Simulation summary

With DFT (r2SCAN), we obtain for Zr3TiAu4 (P4mm) a ρλ product along the least favorable axis of 21.7 ×10⁻¹⁶ Ω m².
With DFT (r2SCAN), we obtain for LaPtCuGe₂ (#129) a nearest-neighbour Cu–Ge distance of 2.51 Å, a nearest-neighbour Pt–Ge distance of 2.51 Å and a nearest-neighbour La–Cu distance of 3.28 Å.
Calculations on Na₃Y₂PuO₆ (#12) with DFT (r2SCAN) yield a formation energy from the elements of -2.93 eV atom⁻¹.
Calculations on C₈H₆AgN₃O₂ (#14) with r2SCAN+rVV10 yield a nearest-neighbour C–H distance of 1.08 Å, a nearest-neighbour C–O distance of 1.24 Å, a shortest N–N distance of 1.31 Å, a nearest-neighbour C–N distance of 1.36 Å and a nearest-neighbour Ag–N distance of 2.13 Å.
With DFT (r2SCAN), we obtain for TiRh₂Ir (#123) an imaginary part of the interband dielectric function at 0.5 eV of 38, an imaginary part of the interband dielectric function at 0.75 eV of 36, an imaginary part of the interband dielectric function at 1 eV of 42, an imaginary part of the interband dielectric function at 1.25 eV of 45, an imaginary part of the interband dielectric function at 1.5 eV of 33 and an imaginary part of the interband dielectric function at 2 eV of 44.
Calculations on Bi12SiO20 (I23) with r2SCAN + spin-orbit coupling yield a VB spin splitting of 6 meV and a CB spin splitting of 400 meV.
Calculations on SrMg₃Au₃ (#176) with DFT (r2SCAN) yield an optical absorption per unit volume of a small spherical particle in water between 400 and 700 nm of 23 μm²/μm³ and an optical absorption per unit volume of a small spherical particle in water between 700 and 1350 nm of 3.7 μm²/μm³.
With DFT (r2SCAN), we obtain for In₂GeF₆ (#225) an electric field gradient Vzz at In of 0.00 ×10²¹ V/m², an electric field gradient Vzz at Ge of 0.00 ×10²¹ V/m², an electric field gradient Vzz at F of 11.9 ×10²¹ V/m² and a (Vxx − Vyy)/Vzz at the F site of 0.00.
Calculations on GaSnS2 (I4/mcm) with DFT (r2SCAN) yield a nearest-neighbour Ga–S distance of 2.32 Å and a nearest-neighbour Sn–S distance of 2.97 Å.
Calculations on Ti₃Ta₂Ge₃ (#193) with DFT (r2SCAN) yield an imaginary part of the interband dielectric function at 3 eV of 11 and an imaginary part of the interband dielectric function at 5 eV of 12.
With DFT (r2SCAN), we obtain for Ca2Ni3IrGe4 (P-4m2) an incompressibility of 117 GPa.
Calculations on Sr6Ag2Zn (Fmmm) with DFT (r2SCAN) yield an electric field gradient Vzz at Ag of 0.85 ×10²¹ V/m², a (Vxx − Vyy)/Vzz at the Ag site of 0.49, an electric field gradient Vzz at Zn of 0.78 ×10²¹ V/m², a (Vxx − Vyy)/Vzz at the Zn site of 0.51, an absolute value of the nuclear quadrupole coupling constant of zinc of 2.31 MHz and a highest pure quadrupole resonance frequency of zinc of 0.663 MHz.
Calculations on Zr₂Ta₄Al₃C₃ (#15) with DFT (r2SCAN) yield a nearest-neighbour Ta–C distance of 2.14 Å, a nearest-neighbour Zr–C distance of 2.35 Å and a shortest Al–Al distance of 2.76 Å.
With DFT (r2SCAN), we obtain for Mg₄Pd₃Pt (#166) a lightness (L*) of 84, a CIELAB a* of 0.00, a CIELAB b* of 10 and a CIELAB chroma of 10.
Calculations on YGa6 (P4/nbm) with DFT (r2SCAN) yield an optical absorption per unit volume of a small spherical particle in water between 400 and 700 nm of 7.8 μm²/μm³ and an optical absorption per unit volume of a small spherical particle in water between 700 and 1350 nm of 2.5 μm²/μm³.
Calculations on K₃NaCe₂S₆ (#12) with r2SCAN+rVV10 shifted to the HSE06 gap yield a refractive index at 589 nm normal to the ab plane of 2.29, an index of refraction for b-polarized light (589 nm) of 2.60 and a refractive index for 589 nm light polarised parallel to the a-axis of 2.61.